Computed values

compound, system, theory, remark, result
"AlN(10-10), with one NH2 on each top Al and one H on each top N", "band of the scissor of NH2 bonded to Al (one mode per cell) at the reacting site after the step N-H* + Hf(NEtMe)4 → N-Hf(NEtMe)3* + HNEtMe, 0.9 nm² cell", rev-vdW-DF2, not checked against measurements; the product may have lower forms, per-cell infrared absorption intensity for light polarized normal to the surface 5.5 km/mol
(101) surface of α-cristobalite SiO2 with 4.9 Q³ silanols/nm², "band of the Mo-C stretch of C bonded to Mo and O (the lower in wavenumber of 2 such; one mode per cell) at the reacting site after the step Mo(CO)6 → Mo(CO)5* + CO, lateral cell size 1.6 nm²", PBEsol, "not checked against measurements; the product may have lower forms; rough, from few k-points", IR intensity per cell summed over both in-plane directions 13 km/mol
H:Si(001)-2×1, "band of the bend of GeH bonded to two Si (the lower in wavenumber of 2 such; one mode per cell) at the reacting site after the step H* + H* → H2(g) (with both atoms from the first of two neighbouring top atoms that aren't dimerised (SiH-H and GeH-H); each site atom also has an outer H), lateral cell size 2.4 nm²", r²SCAN+rVV10, "not checked against measurements; this method's intensities are noisy on Si and Ge, and weak ones by twofold or more; the product may have lower forms", per-cell infrared absorption intensity for light polarized normal to the surface 0.0 km/mol
H-saturated Si0.5Ge0.5(100)-(2×1) with one H per dimerized surface atom, "band of the antisymmetric C-H stretch of CH3 bonded to Si (6 modes per cell) at the reacting site after the step Si-H* + SiMe3(NMe2) → Si-SiMe3* + HNMe2, lateral cell size 1.2 nm²", rev-vdW-DF2, not checked against measurements; one random arrangement of the alloy; the product may have lower forms, per-cell infrared absorption intensity for light polarized normal to the surface 16 km/mol
clean Ru(0001) surface, "band of the up-and-down vibration of H bonded to three Ru (mixed with the rock of CH3 bonded to O; one mode per cell) at the reacting site before the step OMe* + H* → MeOH (earlier: MeOH dissociates at a bond to H), lateral cell size 1.0 nm²", rev-vdW-DF2, not checked against measurements, per-cell infrared absorption intensity for light polarized normal to the surface 0.3 km/mol
(0001)-oriented β-Si3N4 with 6.0 NH2 and 6.0 NH surface species per nm², "band of the bend of NH bonded to Hf and Si (one mode per cell) at the reacting site after the step N-H* + Hf(NEtMe)4 → N-Hf(NEtMe)3* + HNEtMe, lateral cell size 1.5 nm²", PBEsol, "not checked against measurements; the product may have lower forms; rough, from few k-points", IR intensity per cell summed over both in-plane directions 140 km/mol
hydroxylated α-Al2O3(0001) surface with 15.3 bridging OH groups per nm², "band of the bend of OH bonded to two Al (the higher in wavenumber of 2 such; 4 modes per cell) at the reacting site before the step O-H* + Hf(OMe)4 → O-Hf(OMe)3* + MeOH, lateral cell size 1.4 nm²", r²SCAN+rVV10, not checked against measurements, per-cell infrared absorption intensity for light polarized normal to the surface 36 km/mol
hydroxylated m-HfO2(-111) (2.3 terminal OH and 2.3 μ-OH per nm²), "band of the symmetric C-H stretch of CH3 bonded to Si (the lower in wavenumber of 2 such; one mode per cell) at the reacting site after the step O-H* + SiMe2(NMe2)2 → O-SiMe2(NMe2)* + HNMe2, lateral cell size 1.3 nm²", r²SCAN+rVV10, not checked against measurements; the product may have lower forms, per-cell infrared absorption intensity for light polarized normal to the surface 0.0 km/mol
(0001) surface of GaN with three quarters of the outermost gallium atoms bonded to OH and the remainder to H2O, "band of the torsion of OH bonded to Ga (the 2nd highest in wavenumber of 4 such; 2 modes per cell), lateral cell size 1.0 nm²", PBEsol, not checked against measurements; the slab has an unscreened polarization field, per-cell infrared absorption intensity for light polarized normal to the surface 12 km/mol
dimerized Ge(100)-(2×1) slab with one Ge–OH and one Ge–H bond per dimer (all Ge–OH on the same side of the row), "band of the bend of OH bonded to Ge (4 modes per cell) at the reacting site before the step O-H* + SiMe3(NMe2) → O-SiMe3* + HNMe2, lateral cell size 1.3 nm²", r²SCAN+rVV10, "not checked against measurements; this method's intensities are noisy on Si and Ge, and weak ones by twofold or more", per-cell infrared absorption intensity for light polarized normal to the surface 180 km/mol